{"formula": "ruthenium aluminide", "sg": "Pm3̄m", "case": "H at a vacancy of Ru near Ru on Al's site", "xc": "r2SCAN", "remark": "not checked against measurements; it's magnetic in only some functionals", "formation energy relative to that of H's most stable site (extreme Ru-rich limit, where a native defect costs no energy) [eV]": 1.39, "formation energy relative to that of H's most stable site (extreme Al-rich limit, where a native defect costs no energy) [eV]": 2.34, "formation energy relative to that of H's most stable site (chemical potentials midway between their two extremes) [eV]": 1.87}